Simulation summary

When La₃W₂N₇ (Fmm2, No. 42) is calculated with r2SCANh, the theoretical Eg^dir is 2.16 eV and the density is 8.79 g/cm³.
We ran HSE06 on Cs₂C₇N₁₀ (P1, No. 1) and found that its theoretical Eg^dir is 3.40 eV.
When BiIrSe (Pmn2₁, No. 31) is calculated with HSE06, the theoretical Eg^dir is 1.13 eV.
We ran HSE06 on KBeSb (P6̄m2, No. 187) and found that its theoretical Eg^dir is 1.81 eV.
When rorisite (CaClF) (P4/nmm) is calculated with HSE06, the theoretical Eg^dir is 7.29 eV.
We ran r2SCAN+U on MgAlCrO₄ (P4₁22, No. 91) and found that its theoretical Eg^dir is 4.07 eV.
We ran HSE06 on RbYP₂O₆ (P3̄1c, No. 163) and found that its theoretical Eg^dir is 6.41 eV.
When thortveitite-type Cr₂P₂O₇ is calculated with r2SCAN, the theoretical Eg^dir is 1.86 eV.
When CuVF₈ (P1̄, No. 2) is calculated with r2SCAN+U, the theoretical Eg^dir is 1.93 eV.
When RbPbThF₇ (P2₁/m, No. 11) is calculated with HSE06, the theoretical Eg^dir is 6.67 eV.
When Mn₂FeO₆ (P1, No. 1) is calculated with r2SCAN+U, the theoretical Eg^dir is 0.80 eV.
When Gd₄C₂SeF₂ (R3̄m, No. 166) is calculated with r2SCAN, the theoretical Eg^dir is 0.70 eV.
When RuAs2Te (P-1) is calculated with HSE06, the theoretical Eg^dir is 0.50 eV.
When LaBiO2Te (Cmcm) is calculated with HSE06+D3, the theoretical Eg^dir is 2.09 eV, the density is 8.38 g/cm³ and the formation energy with respect to competing phases is 15 meV per atom.
We ran r2SCANh on PbAuO2Br (Cmcm) and found that its theoretical Eg^dir is 2.51 eV, its density is 8.32 g/cm³ and its formation energy with respect to competing phases is 63 meV per atom.
We ran PBE+D3 on VI2 (P-3m1) and found that its theoretical Eg^dir is 1.21 eV.